{"compound": "polar Pca2₁ phase of ZrO2 with 3.12 cat.% Mg and compensating vacancies on 1.56% of O sites", "system": "Zr31MgO63 SQS (one configuration), (001) film strained biaxially by -3%, collective polarization reversal with role reversal of polar and spacer layers", "method": "HSE06 on r²SCAN+rVV10 geometries", "remark": "not checked against measurements", "switching barrier Eb [meV per formula unit]": 47.8}
{"compound": "Pca2₁ HfO2", "system": "(011) orientation, -1% biaxial strain, uniform P reversal, polar ↔ spacer layer exchange", "method": "DFT-LDA", "remark": "not checked against measurements", "switching barrier Eb [meV per formula unit]": 76.4, "spontaneous polarization Ps (half the switched charge along c) [μC/cm2]": 58.7}
{"compound": "polar Pca2₁ phase of Hf0.5Zr0.5O2 with 3.12 cat.% Ca and compensating vacancies on 1.56% of O sites", "system": "(111) film, -3% biaxial strain, one Zr16Hf15CaO63 SQS, lowest-barrier unconstrained switching path found, 32 f.u.", "method": "r²SCAN+rVV10", "remark": "not checked against measurements", "switching barrier Eb [meV per formula unit]": 22.8}
{"compound": "polar orthorhombic (Pca21) Hf0.5Zr0.5O2 with Si on 3.12% of the cation sites", "system": "zero external stress, single Zr16Hf15SiO64 SQS cell, concerted ferroelectric switching by O migration across the cation layers via Pbcm", "method": "r²SCAN", "remark": "not checked against measurements", "switching barrier Eb [meV per formula unit]": 171.3, "energy difference between the reversed and initial states at fixed dopant positions [meV per formula unit]": 0.4, "spontaneous polarization Ps (half the switched charge along c) [μC/cm2]": 73.2}
{"compound": "wz-AlN:Ca,Ta with 4.17% Ca and 2.08% Ta as percentages of all cation sites", "system": "fully relaxed, one Al45Ca2TaN48 SQS, uniform switching through the layered hexagonal (P6_3/mmc) structure", "method": "HSE06 on r²SCAN+rVV10 geometries", "remark": "not checked against measurements", "switching barrier Eb [meV per formula unit]": 202.5}
{"compound": "wz-GaN:Zn,Ta with 8.33% Zn and 4.17% Ta as percentages of all cation sites", "system": "fully relaxed, one Ga42Zn4Ta2N48 SQS, uniform switching through the layered hexagonal (P6_3/mmc) structure", "method": "r²SCAN", "remark": "not checked against measurements", "switching barrier Eb [meV per formula unit]": 421.1, "energy difference between the reversed and initial states at fixed dopant positions [meV per formula unit]": 2.2, "spontaneous polarization Ps (half the switched charge along c) [μC/cm2]": 131.6}
{"compound": "polar orthorhombic (Pca21) HfO2 with Ce on 6.25% of the cation sites", "system": "(111) film, +3% biaxial strain, one Hf30Ce2O64 SQS, lowest-barrier unconstrained switching path found, 32 f.u.", "method": "HSE06 on r²SCAN+rVV10 geometries", "remark": "not checked against measurements", "switching barrier Eb [meV per formula unit]": 21.8}
{"compound": "polar orthorhombic (Pca21) HfO2 with Dy on 12.5% of the cation sites and compensating vacancies on 3.12% of the O sites", "system": "stress-free, one quasi-random Hf28Dy4O62 cell, uniform polarization reversal with oxygen crossing the cation planes, through Pbcm", "method": "r²SCAN", "remark": "not checked against measurements", "switching barrier Eb [meV per formula unit]": 189.2, "energy difference between the reversed and initial states at fixed dopant positions [meV per formula unit]": 24.6, "spontaneous polarization Ps (half the switched charge along c) [μC/cm2]": 70.1}
{"compound": "polar Pca2₁ phase of Hf0.5Zr0.5O2 with 6.25 cat.% Sc and compensating vacancies on 1.56% of O sites", "system": "Hf15Zr15Sc2O63 SQS (one configuration), (111) film strained biaxially by -2%, collective polarization reversal with role reversal of polar and spacer layers", "method": "r²SCAN", "remark": "not checked against measurements", "switching barrier Eb [meV per formula unit]": 49.0, "energy difference between the reversed and initial states at fixed dopant positions [meV per formula unit]": 17.9, "spontaneous polarization Ps (half the switched charge along c) [μC/cm2]": 52.7}
{"compound": "polar orthorhombic (Pca21) HfO2 with Ba on 9.38% of the cation sites and compensating vacancies on 4.69% of the O sites", "system": "stress-free, one quasi-random Hf29Ba3O61 cell, uniform polarization reversal through the tetragonal structure", "method": "GGA-PBEsol", "remark": "not checked against measurements; a more distorted form of the stress-free polar phase is lower; the tetragonal structure is no minimum here, so the path may pass by others", "switching barrier Eb [meV per formula unit]": 55.3, "energy difference between the reversed and initial states at fixed dopant positions [meV per formula unit]": 47.2, "spontaneous polarization Ps (half the switched charge along c) [μC/cm2]": 39.5}
{"compound": "polar orthorhombic (Pca21) ZrO2 with Ti on 6.25% of the cation sites", "system": "(111) thin film, in-plane biaxial strain +1%, one Zr30Ti2O64 quasirandom supercell, homogeneous ferroelectric switching with the path passing through the tetragonal polymorph", "method": "GGA-PBEsol", "remark": "not checked against measurements", "switching barrier Eb [meV per formula unit]": 38.0, "energy difference between the reversed and initial states at fixed dopant positions [meV per formula unit]": 4.7, "spontaneous polarization Ps (half the switched charge along c) [μC/cm2]": 50.2}
{"compound": "polar orthorhombic (Pca21) ZrO2 with In on 12.5% of the cation sites and Nb on 12.5% of the cation sites", "system": "stress-free, one quasi-random Zr24In4Nb4O64 cell, uniform polarization reversal through the tetragonal structure", "method": "r²SCAN", "remark": "not checked against measurements", "switching barrier Eb [meV per formula unit]": 33.7, "energy difference between the reversed and initial states at fixed dopant positions [meV per formula unit]": -0.1, "spontaneous polarization Ps (half the switched charge along c) [μC/cm2]": 49.4}
{"compound": "cadmium-doped wurtzite ZnO (16.7% of cation sites)", "system": "stress-free, single Zn40Cd8O48 special quasirandom structure, lowest-barrier path found without constraints for polarization reversal in 48 formula units", "method": "r²SCAN+rVV10", "remark": "not checked against measurements", "switching barrier Eb [meV per formula unit]": 59.4}
{"compound": "polar orthorhombic (Pca21) Hf0.5Zr0.5O2 with Yb on 6.25% of the cation sites and compensating vacancies on 1.56% of the O sites", "system": "stress-free, one quasi-random Hf15Zr15Yb2O63 cell, lowest unconstrained path found for polarization reversal in 32 formula units", "method": "r²SCAN", "remark": "not checked against measurements", "switching barrier Eb [meV per formula unit]": 41.1}
{"compound": "wurtzite AlN with Be on 4.17% of the cation sites and O on 4.17% of the anion sites", "system": "stress-free, one quasi-random Al46Be2N46O2 cell, uniform polarization reversal through the layered hexagonal structure", "method": "HSE06 on r²SCAN+rVV10 geometries", "remark": "not checked against measurements", "switching barrier Eb [meV per formula unit]": 225.6}
{"compound": "magnesium-doped wurtzite ZnO (33.3% of cation sites)", "system": "film orientation (0001), biaxial strain -1%, one Zn32Mg16O48 SQS, switching path: uniform, via layered hexagonal", "method": "DFT-LDA", "remark": "not checked against measurements", "switching barrier Eb [meV per formula unit]": 272.0, "energy difference between the reversed and initial states at fixed dopant positions [meV per formula unit]": -0.1}
{"compound": "Hf0.5Zr0.5O2 (polar orthorhombic, No. 29) doped with V on 6.25% of cation sites and N on 3.12% of anion sites", "system": "zero external stress, single Hf15Zr15V2O62N2 SQS cell, concerted ferroelectric switching via tetragonal geometry", "method": "DFT-LDA", "remark": "not checked against measurements", "switching barrier Eb [meV per formula unit]": 60.7, "energy difference between the reversed and initial states at fixed dopant positions [meV per formula unit]": 11.1, "spontaneous polarization Ps (half the switched charge along c) [μC/cm2]": 53.9}
{"compound": "wurtzite Al0.67Sc0.33N with Zn on 6.25% of the cation sites and compensating vacancies on 2.08% of the N sites", "system": "fully relaxed, one Al29Sc16Zn3N47 SQS, uniform switching through the layered hexagonal (P6_3/mmc) structure", "method": "r²SCAN+rVV10", "remark": "not checked against measurements", "switching barrier Eb [meV per formula unit]": 90.6, "energy difference between the reversed and initial states at fixed dopant positions [meV per formula unit]": 24.2}
{"compound": "wz-AlN:Zn,Mo with 6.25% Zn and 2.08% Mo as percentages of all cation sites", "system": "stress-free, single Al44Zn3MoN48 special quasirandom structure, lowest-barrier path found without constraints for polarization reversal in 48 formula units", "method": "r²SCAN+rVV10", "remark": "not checked against measurements", "switching barrier Eb [meV per formula unit]": 81.7}
{"compound": "Zr-doped o-HfO2 (Pca2₁) at 25% of the cation sites, with the dopants layered in successive adjacent cation planes perpendicular to b", "system": "unclamped Hf24Zr8O64 supercell, homogeneous polarization inversion via centrosymmetric Pbcm, O shifting across the cation planes", "method": "r²SCAN+rVV10", "remark": "not checked against measurements", "switching barrier Eb [meV per formula unit]": 158.2, "energy difference between the reversed and initial states at fixed dopant positions [meV per formula unit]": -0.1, "spontaneous polarization Ps (half the switched charge along c) [μC/cm2]": 67.7}
{"compound": "polar orthorhombic (Pca21) Hf0.5Zr0.5O2 with Ge on 6.25% of the cation sites", "system": "(111) thin film, in-plane biaxial strain -1%, one Hf15Zr15Ge2O64 quasirandom supercell, homogeneous ferroelectric switching with the path passing through the tetragonal polymorph", "method": "HSE06 on r²SCAN+rVV10 geometries", "remark": "not checked against measurements; the tetragonal structure is distorted", "switching barrier Eb [meV per formula unit]": 24.5}
{"compound": "wurtzite AlN with Sc on 25% of the cation sites, with the dopants confined to every second basal plane", "system": "stress-free, Al36Sc12N48 cell, lowest unconstrained path found for polarization reversal in 48 formula units", "method": "r²SCAN+rVV10", "remark": "not checked against measurements", "switching barrier Eb [meV per formula unit]": 77.6}
{"compound": "polar orthorhombic (Pca21) HfO2 with Ti on 6.25% of the cation sites", "system": "biaxially strained (0%) (111) film, single Hf30Ti2O64 SQS, coherent polarization reversal, O-crossing path through Pbcm (cation planes traversed)", "method": "r²SCAN", "remark": "not checked against measurements", "switching barrier Eb [meV per formula unit]": 168.7, "energy difference between the reversed and initial states at fixed dopant positions [meV per formula unit]": 0.1, "spontaneous polarization Ps (half the switched charge along c) [μC/cm2]": 70.7}
{"compound": "polar orthorhombic (Pca21) ZrO2 with Te on 12.5% of the cation sites", "system": "at zero stress, one Zr28Te4O64 SQS realization, spatially uniform switching, roles of polar and spacer layers exchanged", "method": "r²SCAN", "remark": "not checked against measurements", "switching barrier Eb [meV per formula unit]": 74.6, "energy difference between the reversed and initial states at fixed dopant positions [meV per formula unit]": 6.7, "spontaneous polarization Ps (half the switched charge along c) [μC/cm2]": 42.3}